First-principles data

Compound & System & Method & Remark & Result \\
\hline
gas-phase reaction Al(CH3CH(CH3)O)(CH3)2 + Si(OOH)(OSiH3)3 → Al(OOSi(OSiH3)3)(CH3CH(CH3)O)(CH3) + CH4 & second reactant: a molecular model of a hydroperoxide; surface modeled: silica & PW6B95-D3(BJ)//ωB97X-D3(BJ) & not checked against measurements; the new group bends back onto the metal, which a surface may not allow & enthalpy change of the reaction at 298 K -201.6 kJ/mol \\
the gas-phase reaction GeMe4 + H2S → GeMe3(SH) + CH4 & - & CCSD(T)//PBE0-D3(BJ) & not checked against measurements & reaction enthalpy ΔH_r at T = 298 K -67.5 kJ/mol \\
gas-phase ligand exchange Cu(Me-amd) + Al(CH3)3 → Cu(CH3) + Al(Me-amd)(CH3)2 & Me-amd: N,N'-dimethylacetamidinate & PBE0-D3(BJ)//ωB97X-D3(BJ) & not checked against measurements & enthalpy change of the reaction at 298 K -128.3 kJ/mol \\
gas-phase reaction Al(CH3CH(CH3)O)(CH3)2 + Si(O)(OSiH3)2 → Al(OSi(OSiH3)2(OCH(CH3)2))(CH3)2 & second reactant: a molecular model of a silanone, which is an Si=O; surface modeled: silica & PBE0-D3(BJ)//ωB97X-D3(BJ) & not checked against measurements; the new group bends back onto the metal, which a surface may not allow & enthalpy change of the reaction at 298 K -341.4 kJ/mol \\
gas-phase reaction Si2H6 + H2O → SiH2(SiH3)(OH) + H2 & - & PBE0-D3(BJ) & - & reaction enthalpy ΔH_r at T = 298 K -55.1 kJ/mol; ΔrS(298 K, 1 bar) -12 J/(mol K) \\
gas-phase protolysis Ru(EtCp)(dmpd) + HCl → Ru(EtCp)Cl + Hdmpd & Hdmpd: 2,4-dimethyl-1,3-pentadiene, dmpd: 2,4-dimethylpentadienyl & PBE0-D3(BJ)//ωB97X-D3(BJ) & the same calculation in ωB97M-V missed its lab check on transition metals' reaction enthalpies & enthalpy change of the reaction at 298 K 110.5 kJ/mol \\
gas-phase reaction HfCp(OiPr)3 → HfCp(OH)(OiPr)2 + propene & - & PBE0-D3(BJ) & not checked against measurements & reaction enthalpy ΔH_r at T = 298 K 79.9 kJ/mol; ΔrS(298 K, 1 bar) 198 J/(mol K) \\
the gas-phase ligand exchange In(CH3)3 + AlI3 → In(CH3)2I + Al(CH3)I2 & - & ωB97M-V//ωB97X-D3(BJ) & not checked against measurements & enthalpy change of the reaction at 298 K -54.7 kJ/mol; ΔG of reaction at 100 °C and 1 bar -60.0 kJ/mol; ΔG of reaction at 200 °C and 1 bar -61.5 kJ/mol; ΔG of reaction at 300 °C and 1 bar -63.1 kJ/mol; ΔG of reaction at 400 °C and 1 bar -64.7 kJ/mol \\
gas-phase reaction SiH3(NsBu2) → SiH2 + HNsBu2 & - & ωB97M-V//PBE0-D3(BJ) & not checked against measurements & reaction enthalpy ΔH_r at T = 298 K 261.4 kJ/mol; free energy change ΔG for the reaction at 298 K, 1 bar 212 kJ/mol; free energy change ΔG for the reaction at 500 K, 1 bar 178 kJ/mol; free energy change ΔG for the reaction at 700 K, 1 bar 144 kJ/mol \\
the gas-phase reaction WCl4 → WCl3 + Cl & - & r²SCAN+rVV10//PBE0-D3(BJ) & - & reaction enthalpy Δ_rH at T = 298 K 387.9 kJ/mol \\
gas-phase reaction Ru(CH2CHCHCH2)(PhEt) → Ru(PhEt) + CH2CHCHCH2 & PhEt: ethylbenzene & optB88-vdW//PBE0-D3(BJ) & not checked against measurements & reaction enthalpy Δ_rH at T = 298 K 357.4 kJ/mol \\
gas-phase reaction WOCl2 → WCl2 + O & - & optB88-vdW//PBE0-D3(BJ) & not checked against measurements; a ground state's spin is unsure & reaction enthalpy Δ_rH at T = 298 K 786.1 kJ/mol \\
vapor-phase conversion of BCl₃ and Si₂H₆ into BHCl₂ and SiH₃SiH₂Cl by exchange of ligands & - & PBE0-D3(BJ)//ωB97X-D3(BJ) & not checked against measurements & enthalpy change of the reaction at 298 K -9.8 kJ/mol \\
gas-phase reaction SiH3Me + NH3 → SiH2Me(NH2) + H2 & - & ωB97M-V//PBE0-D3(BJ) & - & reaction enthalpy ΔH_r at T = 298 K -37.4 kJ/mol; free energy change ΔG for the reaction at 298 K, 1 bar -34 kJ/mol; free energy change ΔG for the reaction at 500 K, 1 bar -33 kJ/mol; free energy change ΔG for the reaction at 700 K, 1 bar -34 kJ/mol \\
the gas-phase reaction ZrEt(NMe2)3 → ZrH(NMe2)3 + C2H4 & - & ωB97M(2)//PBE0-D3(BJ) & not checked against measurements & reaction enthalpy ΔH_r at T = 298 K 113.3 kJ/mol \\
the gas-phase abstraction RhF6 + H → RhF5 + HF & - & ωB97M-V//ωB97X-D3(BJ) & this method missed its lab check on transition metals' reaction enthalpies & enthalpy change of the reaction at 298 K -413.1 kJ/mol; ΔG of reaction at 100 °C and 1 bar -437.1 kJ/mol; ΔG of reaction at 200 °C and 1 bar -443.2 kJ/mol; ΔG of reaction at 300 °C and 1 bar -449.0 kJ/mol; ΔG of reaction at 400 °C and 1 bar -454.5 kJ/mol \\
gas-phase reaction Ir(CH2CHCHCH2)Cp → Ir(CH2CHCHCH)Cp + H & - & optB88-vdW//PBE0-D3(BJ) & not checked against measurements & reaction enthalpy Δ_rH at T = 298 K 398.6 kJ/mol \\
formation of Nb((CH₃)₃CNH)(N(CH₃)₂)3(SiH₃) from Nb((CH₃)₃CN)(N(CH₃)₂)3 and SiH₄ in the gas phase & - & r²SCAN-D4//ωB97X-D3(BJ) & not checked against measurements & enthalpy change of the reaction at 298 K 28.3 kJ/mol \\
gas-phase reaction MoO2(acac)2 → MoO(acac)2 + O & acac: acetylacetonate & ωB97M-V//PBE0-D3(BJ) & not checked against measurements; unsure, as CCSD(T) disagrees; a ground state's spin is unsure & reaction enthalpy Δ_rH at T = 298 K 485.7 kJ/mol \\
gas-phase reaction Mo(CH2CHCH2)4 → Mo(CH2CHCH2)2(CH2CHCH) + CH3CHCH2 & - & ωB97M(2)//PBE0-D3(BJ) & not checked against measurements & reaction enthalpy Δ_rH at T = 298 K 173.0 kJ/mol \\
gas-phase oxidative addition Rh(MeCp) + SiH2Cl2 → Rh(SiH2Cl)(MeCp)Cl & - & r²SCAN-D4//ωB97X-D3(BJ) & the same calculation in ωB97M-V missed its lab check on transition metals' reaction enthalpies & enthalpy change of the reaction at 298 K -217.8 kJ/mol \\
gas-phase reaction Hf(N(CH3)2)3Cp + SiH3NHSiH3 → Hf(N(SiH3)2)(N(CH3)2)3 + CpH & second reactant: a molecular model of an imide bridge; surface modeled: silicon nitride & PW6B95-D3(BJ)//ωB97X-D3(BJ) & not checked against measurements & enthalpy change of the reaction at 298 K 53.4 kJ/mol \\
the gas-phase reaction Te(iPr)2 + H2O → Te(iPr)(OH) + C3H8 & - & PBE0-D3(BJ) & not checked against measurements & reaction enthalpy ΔH_r at T = 298 K 28.3 kJ/mol; ΔrS(298 K, 1 bar) 29 J/(mol K) \\
the gas-phase reaction Hf(CH3O)(MeCp)2(CH3) + HOSiH2OSiH2OH → Hf(OSiH2OSiH2OH)(CH3O)(MeCp)(CH3) + MeCpH & second reactant: a molecular model of a pair of neighbouring silanols; surface modeled: silica; MeCpH: 1-methylcyclopentadiene & PW6B95-D3(BJ)//ωB97X-D3(BJ) & not checked against measurements; the new group bends back onto the metal, which a surface may not allow & enthalpy change of the reaction at 298 K -34.3 kJ/mol \\
the gas-phase reaction HfCl4 + H2O → HfCl3(OH) + HCl & - & ωB97M-V//PBE0-D3(BJ) & not checked against measurements & reaction enthalpy ΔH_r at T = 298 K 9.2 kJ/mol; free energy change ΔG for the reaction at 298 K, 1 bar 4 kJ/mol; free energy change ΔG for the reaction at 500 K, 1 bar -1 kJ/mol; free energy change ΔG for the reaction at 700 K, 1 bar -6 kJ/mol \\
gas-phase reaction InCl2(NEt2) → InCl2(NHEt) + C2H4 & - & PBE0-D3(BJ) & not checked against measurements & reaction enthalpy ΔH_r at T = 298 K 89.6 kJ/mol; ΔrS(298 K, 1 bar) 165 J/(mol K) \\
gas-phase reaction CH3N(CH3)CHCHN(CH3)CH3 → CH3N(CH3)CCH + HN(CH3)2 & - & PBE0-D3(BJ) & not checked against measurements & reaction enthalpy Δ_rH at T = 298 K 174.9 kJ/mol; entropy change of the reaction at 298 K and 1 bar 195 J/(mol K) \\
gas-phase reaction Si2H6 → SiH3SiH2 + H & - & r²SCAN+rVV10//PBE0-D3(BJ) & not checked against measurements & reaction enthalpy Δ_rH at T = 298 K 353.7 kJ/mol \\
gas-phase protolysis Ti(N(CH3)2)4 + N2H4 → Ti(N(CH3)2)3(NH2NH) + HN(CH3)2 & - & PW6B95-D3(BJ)//ωB97X-D3(BJ) & the same calculation in ωB97M-V missed its lab check on transition metals' reaction enthalpies & enthalpy change of the reaction at 298 K -12.2 kJ/mol \\
vapor-phase conversion of MoBr₄ and Al(CH₃)₂Cl into MoBr₃Cl and Al(CH₃)₂Br by exchange of ligands & - & PW6B95-D3(BJ)//ωB97X-D3(BJ) & not checked against measurements & enthalpy change of the reaction at 298 K 9.5 kJ/mol \\
silylation channel of the gas-phase RhCl(CO)₂ + Si₂H₆ reaction leading to Rh(SiH₃)(CO)₂ + SiH₃Cl & - & ωB97M-V//ωB97X-D3(BJ) & not checked against measurements & enthalpy change of the reaction at 298 K -65.9 kJ/mol; ΔG of reaction at 100 °C and 1 bar -65.7 kJ/mol; ΔG of reaction at 200 °C and 1 bar -65.2 kJ/mol; ΔG of reaction at 300 °C and 1 bar -64.6 kJ/mol; ΔG of reaction at 400 °C and 1 bar -63.9 kJ/mol \\
gas-phase reaction TiH(NEt2)3 → Ti(NEt2)2 + HNEt2 & - & r²SCAN-D4//PBE0-D3(BJ) & not checked against measurements & reaction enthalpy ΔH_r at T = 298 K 248.7 kJ/mol \\